Simulation summary

Rh in place of one Si atom 1.5 Å below the Si-terminated CoSi2(111) surface by rev-vdW-DF2 -> Δz of Rh from the topmost clean-surface atoms (positive outward) -1.39 angstrom, Rh displacement from the ideal lattice site 0.07 angstrom, distance from the rhodium atom to its nearest cobalt neighbor 2.35 angstrom, distance from the rhodium atom to its nearest silicon neighbor 2.59 angstrom, net Bader charge of Rh -0.38 e, maximum host-atom displacement Δr_max 0.06 angstrom
Rh in place of one Cu atom 3.5 Å below the Al-terminated θ-CuAl2(001) surface by rev-vdW-DF2 -> Δz of Rh from the topmost clean-surface atoms (positive outward) -3.41 angstrom, Rh displacement from the ideal lattice site 0.06 angstrom, distance from the rhodium atom to its nearest aluminum neighbor 2.54 angstrom, distance from the rhodium atom to its nearest copper neighbor 2.54 angstrom, net Bader charge of Rh -3.29 e, maximum host-atom displacement Δr_max 0.20 angstrom
rhodium replacing one aluminum atom in the outermost layer of the (110) surface of IrAl terminated by aluminum and iridium by rev-vdW-DF2 -> Δz of Rh from the topmost clean-surface atoms (positive outward) -0.01 angstrom, Rh displacement from the ideal lattice site 0.01 angstrom, distance from the rhodium atom to its nearest iridium neighbor 2.67 angstrom, distance from the rhodium atom to its nearest aluminum neighbor 2.89 angstrom, net Bader charge of Rh -0.12 e, maximum host-atom displacement Δr_max 0.11 angstrom
Rh in place of one Ir atom 2.2 Å below the Ir(111) surface by rev-vdW-DF2 -> Δz of Rh from the topmost clean-surface atoms (positive outward) -2.19 angstrom, Rh displacement from the ideal lattice site 0.01 angstrom, distance from the rhodium atom to its nearest iridium neighbor 2.70 angstrom, net Bader charge of Rh 0.15 e, maximum host-atom displacement Δr_max 0.01 angstrom
substitutional Rh at a top-layer Si site of the Si-terminated C54-TiSi₂(111) surface, indexed with a < b < c by rev-vdW-DF2 (remark: the clean surface is partly reconstructed) -> Δz of Rh from the topmost clean-surface atoms (positive outward) -0.13 angstrom, Rh displacement from the ideal lattice site 0.22 angstrom, distance from the rhodium atom to its nearest silicon neighbor 2.28 angstrom, distance from the rhodium atom to its nearest titanium neighbor 2.55 angstrom, net Bader charge of Rh -1.17 e, maximum host-atom displacement Δr_max 0.25 angstrom